DFT results

crystal & case & method & result \\
\hline
third saddle point in the aqueous-phase reaction of F⁻ with the Si-O bond of SiF3-OSi(OH)3 (SiO2 cluster model) & 1 further explicit water, etchant at 1 mol/L, associative path; at this point: Si-O breaks and H transfer & B3LYP-D4/C-PCM & Si-O distance (bond to the leaving group) 1.957 Å; magnitude of the imaginary frequency 1224 cm-1 \\
the second transition state in the aqueous cleavage of the Si-O bond of Si(OSiH3)3-OSiH3 (a cluster model of SiO2) by H2PO4⁻ & 3 further explicit waters, etchant at 1 mol/L, associative path; at this point: Si-O breaks and H transfer & B3LYP-D4/C-PCM & Si-O distance (bond to the leaving group) 1.877 Å; magnitude of the imaginary frequency 561 cm-1 \\
intermediate in the aqueous cleavage of the Si-O bond of Si(CH3)(OH)2-OSiH3 (a cluster model of a low-k organosilicate) by water & 4 further explicit waters, in pure water, associative path; at this point: adduct & B3LYP-D4/C-PCM & Si-O distance (bond to the leaving group) 1.817 Å \\
first intermediate of Si–O bond scission in Si(OSiH3)F2-OSiH3 (SiO2 cluster model) by aqueous OH⁻ & 6 further explicit waters, etchant at 1 mol/L, associative path; at this point: adduct & B3LYP-D4/C-PCM & Si-O distance (bond to the leaving group) 1.678 Å \\
second transition state in the aqueous cleavage of the Si-O bond of Si(OH)-O at a corner of the cube Si8O12, whose other corners bear H (a cluster model of SiO2) by water (helped by H3PO4) & 3 further explicit waters, etchant at 1 mol/L, associative path; at this point: Si-O breaks and H transfer & B3LYP-D4/C-PCM & Si-O distance (bond to the leaving group) 2.086 Å; magnitude of the imaginary frequency 697 cm-1 \\
intermediate in the aqueous cleavage of the Si-O bond of SiF-O at a bridgehead of the cage Si(OSiH2O)3SiH (a cluster model of SiO2) by F⁻ & 3 further explicit waters, etchant at 1 mol/L, associative path; at this point: adduct & B3LYP-D4/C-PCM & Si-O distance (bond to the leaving group) 1.765 Å \\
the first transition state in the aqueous cleavage of the Si-O bond of SiF3-OAl(OH)3⁻ (a cluster model of a silicate of Al) by HF with H3O⁺ & 3 further explicit waters, etchant at 1 mol/L, its parts already together, associative path; at this point: Si-F forms & B3LYP-D4/C-PCM & Si-O distance (bond to the leaving group) 1.568 Å; magnitude of the imaginary frequency 175 cm-1; Si-F distance (forming bond) 2.268 Å; angle between the forming bond and the bond to the leaving group 86 degrees \\
TS-4 in the aqueous HF2⁻ etching of SiO2, modelled as Si-O bond cleavage in the SiF3-OSi(OH)3 cluster & 4 further explicit waters, etchant at 1 mol/L, associative path; at this point: Si-O breaks & B3LYP-D4/C-PCM & Si-O distance (bond to the leaving group) 3.143 Å; magnitude of the imaginary frequency 40 cm-1 \\
fourth TS on the aqueous pathway for HF-induced Si–O bond cleavage in the SiF3–OSi(OH)3 cluster representing SiO2 & 4 further explicit waters, etchant at 1 mol/L, associative path; at this point: Si-O breaks & B3LYP-D4/C-PCM & Si-O distance (bond to the leaving group) 3.071 Å; magnitude of the imaginary frequency 44 cm-1 \\
the third transition state in the aqueous cleavage of the Si-O bond of Si(OH)2F-OSiH3 (a cluster model of SiO2) by water & 2 further explicit waters, in pure water, associative path; at this point: H transfer & B3LYP-D4/C-PCM & Si-O distance (bond to the leaving group) 1.816 Å; magnitude of the imaginary frequency 422 cm-1 \\
the third transition state in the aqueous cleavage of the Si-O bond of SiF3-OZr(OH)3 (a cluster model of a silicate of Zr) by OH⁻ & 3 further explicit waters, etchant at 1 mol/L, associative path; at this point: Si-O forms and H transfer & B3LYP-D4/C-PCM & Si-O distance (bond to the leaving group) 1.747 Å; magnitude of the imaginary frequency 76 cm-1; Si-O distance (forming bond) 3.102 Å; angle between the forming bond and the bond to the leaving group 80 degrees \\
third transition state in the aqueous cleavage of the Si-O bond of Si(OH)3-OB(OH)3⁻ (a cluster model of borosilicate glass) by water (helped by NH3) & 3 further explicit waters, etchant at 1 mol/L, associative path; at this point: Si-O breaks & B3LYP-D4/C-PCM & Si-O distance (bond to the leaving group) 2.276 Å; magnitude of the imaginary frequency 131 cm-1 \\
TS2 (SiF3-OSiH3 + HF, Si–O cleavage, SiO2 cluster model, aq.) & 4 further explicit waters, etchant at 1 mol/L, associative path; at this point: Si-O forms & B3LYP-D4/C-PCM & Si-O distance (bond to the leaving group) 1.700 Å; magnitude of the imaginary frequency 63 cm-1; Si-O distance (forming bond) 2.920 Å; angle between the forming bond and the bond to the leaving group 75 degrees \\
second TS in the Si-O bond-breaking reaction of the SiO2 model cluster Si(OH)F2-OSiH3 with OH⁻(aq) & 4 further explicit waters, etchant at 1 mol/L, associative path; at this point: 2 H transfers & B3LYP-D4/C-PCM & Si-O distance (bond to the leaving group) 1.661 Å; magnitude of the imaginary frequency 921 cm-1 \\
first transition state in the aqueous cleavage of the Si-O bond of Si(OH)3-OGe(OH)3 (a cluster model of SiGe's oxide) by H2PO4⁻ & 3 further explicit waters, etchant at 1 mol/L, associative path; at this point: Si-O forms & B3LYP-D4/C-PCM & Si-O distance (bond to the leaving group) 1.652 Å; magnitude of the imaginary frequency 111 cm-1; Si-O distance (forming bond) 2.156 Å; angle between the forming bond and the bond to the leaving group 82 degrees \\